Calculated properties

Calculations on MoCo (P4/mmm) (+1% biaxial strain in the (001) plane) with DFT-LDA yield a lowest zone-center optical phonon frequency (negative if imaginary) of 181.1 cm-1. Calculations on YCuAg (Cmcm) with PET-OMat-S (machine-learned potential) yield a lowest zone-center optical phonon frequency (negative if imaginary) of 66.87 cm-1. With PET-MAD-S 1.6 (machine-learned potential), we obtain for Sn2GeSi2 (R-3m) (-1.6% biaxial strain in the (0001) plane) a lowest zone-center optical phonon frequency (negative if imaginary) of 29.31 cm-1. Calculations on RbCl2 (I4/mmm) (with the lattice vectors of CsCl2) with r²SCAN yield a lowest zone-center optical phonon frequency (negative if imaginary) of 24.15 cm-1, a mean high-frequency relative permittivity of 2.642, a directionally averaged long-wavelength refractive index of 1.625 and a ne − no of 0.579. Calculations on ω-titanium (uniaxial ε_[1-100] = +2.4%, ε⊥ = 0) with GGA-PBEsol yield a lowest zone-center optical phonon frequency (negative if imaginary) of 128.9 cm-1. Calculations on MgTiAuAg (F-43m) with GGA-PBEsol yield a lowest zone-center optical phonon frequency (negative if imaginary) of 85.76 cm-1, an EPC constant λ of 0.305 and an electronic mean free path at T = 300 K of 5.562 nm. Calculations on BaSrLi4 (Immm) with r²SCAN yield a lowest zone-center optical phonon frequency (negative if imaginary) of -60.03 cm-1. Calculations on KCoO2 (P4/nmm) (-1% (001) biaxial strain) with PET-OMat-S (machine-learned potential) (remark: not the ground state) yield a lowest zone-center optical phonon frequency (negative if imaginary) of 106.2 cm-1. With PET-OMat-S (machine-learned potential), we obtain for scheelite-type calcium tungstate (P = 6 GPa) a lowest zone-center optical phonon frequency (negative if imaginary) of 58.96 cm-1. Calculations on GaPO2S2 (P1) with GGA-PBEsol yield a lowest zone-center optical phonon frequency (negative if imaginary) of 107.7 cm-1. Calculations on NiSnF6 (R-3) (P = 10 GPa) with r²SCAN yield a lowest zone-center optical phonon frequency (negative if imaginary) of 152.0 cm-1. With HSE06+D3(BJ), we obtain for Cu2SiO3 (Cmc21) (+1.6% (100) biaxial strain) a lowest zone-center optical phonon frequency (negative if imaginary) of 57.66 cm-1.